DFT results

OFR2 predicts that RbTlIn2Cl4 in P2/m has a calculated minimum direct energy gap of 2.064 eV.
LDA (VWN) gives Ca$_{3}$SnSe$_{4}$ in Cmmm a calculated minimum direct energy gap of 1.764 eV.
DFT (PBEsol) gives Sr2CdBi2 in Cmc21 (on the lattice of Sr2MgBi2) (remark: doubtful: the gap is so narrow that the bands may be crossed or inverted) a calculated minimum direct energy gap of 0.043 eV.
GLLB-SC predicts that half-Heusler TaRuSb (+3.6% [001] uniaxial strain, lateral dimensions fixed) has a calculated minimum direct energy gap of 2.285 eV.
DFT (PBEsol) gives BeCu$_{2}$SnSeS$_{3}$ in P1 (P = 5 GPa) a calculated minimum direct energy gap of 0.556 eV.
hybrid DFT (HSE06) gives BaSrBi$_{2}$S$_{5}$ in Cm a calculated minimum direct energy gap of 2.059 eV.
hybrid DFT (HSE06) predicts that Sr$_{3}$BaS$_{4}$ in Pm-3m has a calculated minimum direct energy gap of 3.226 eV.
hybrid DFT (HSE06) predicts that RuPSe in P2$_{1}$/c (+2.25% (001) biaxial strain, out-of-plane dimension fixed) has a calculated minimum direct energy gap of 1.530 eV, a strain-induced change in total energy of 21.92 meV/atom and a mean in-plane stress σ$_{∥}$ (positive = tensile) of 9.215 GPa.